DFT results

compound & system & method & remark & result \\
\hline
an N vacancy with added H near the interface of pseudomorphic Al0.25Ga0.75N on GaN(0001) & 1.0 Å into the Al0.25Ga0.75N from interface 1, the Ga face, (0001), of GaN against Al0.25Ga0.75N & DFT-HSE06 & one site in one model; a metastable level; this method missed its lab check & ε(+1/0) − E$_{VBM}$, GaN 2.13 eV \\
nitrogen-vacancy–hydrogen complex near the interface of Si$_3$N$_4$-capped polar GaN & interface 1 (Si$_3$N$_4$ on Ga-polar GaN(0001)), 3.9 Å into the GaN & HISS & one site in one model; a metastable level in HSE06; the passivant doesn't stay bonded at the defect; the same calculation in HSE06 missed its lab check & ε(+2/+1) − E$_{VBM}$, GaN 2.83 eV \\
O_i near the Al$_2$SiO$_5$/GaN(0001) interface & 0.0 Å into the amorphous Al2SiO5 from interface 2, the N face, (000-1), of GaN against Al2SiO5, bonded to 1 Al + 3 Ga at charge +2, bonded to 1 Ga + 2 Si at charge -2 & DFT-HSE06 & one site in one model; a metastable level; includes a wider rearrangement of the stack; the defect moves or rebonds away from this site; its depth differs with its charge; this method missed its lab check & ε(+2/+1) − E$_{VBM}$, GaN 2.81 eV; CTL (+2/+1) depth below the GaN CBM 0.40 eV; +2/+1 trap level above the valence band edge of amorphous Al$_2$SiO$_5$ 3.76 eV; E$_c$ − E(+2/+1), amorphous Al$_2$SiO$_5$ 1.96 eV \\
Ge_Ga near the interface of the SiO$_2$-capped polar faces of GaN & interface 1 (SiO$_2$ on Ga-polar GaN(0001)), 3.2 Å into the GaN & DFT-r2SCAN & one site in one model; the same calculation in HSE06 missed its lab check & ε(+1/0) − E$_{VBM}$, GaN 2.24 eV \\
F_N near the Al$_2$O$_3$/GaN(0001) interface & interface 1 (Al$_2$O$_3$ on Ga-polar GaN(0001)), 6.2 Å into the GaN & DFT-HSE06 & one site in one model; a metastable level; this method missed its lab check & ε(+2/+1) − E$_{VBM}$, GaN 2.85 eV; ε(+1/0) − E$_{VBM}$, GaN 2.40 eV \\
Ga vacancy near the GaN(0001)/HfO$_2$ interface & interface 2: N-polar GaN(000$\bar{1}$) against HfO$_2$, site 1.6 Å into GaN with 4 N neighbours & DFT-r2SCAN & one site in one model; a metastable level in HSE06; includes a wider rearrangement of the stack; not converged with the cell's size; the same calculation in HSE06 missed its lab check & ε(+3/+2) − E$_{VBM}$, GaN 0.36 eV; ε(0/-3) − E$_{VBM}$, GaN 1.78 eV; ε(-2/-3) − E$_{VBM}$, GaN 1.09 eV \\
Ga vacancy point defect near the junction of GaN(0001) and Al$_{0.5}$Ga$_{0.5}$N lattice-coherent with it in the plane & in GaN, 6.2 Å from interface 1 (GaN (0001), Ga face, against Al$_{0.5}$Ga$_{0.5}$N), 4 N neighbours & HISS & one site in one model; a metastable level in HSE06; a broken-symmetry spin state; the same calculation in HSE06 missed its lab check & ε(+1/0) − E$_{VBM}$, GaN 1.26 eV \\